Formula & Space group & System & Functional & Density of states within about 0.4 eV of the Fermi level [states/eV per atom] \\
\hline
ordered NiGe$_{0.625}$Si$_{0.375}$ & Pm & [100], [010] shear strain component = +4.5% & DFT-r2SCAN & 0.294 \\